DFT results

ZrCu3As2 (space group P-3m1) by r2SCAN meta-GGA -> formation energy -0.29 eV per atom
ZnIn2Al2O7 (space group R3m) by r2SCAN meta-GGA -> computed least direct gap 2.51 eV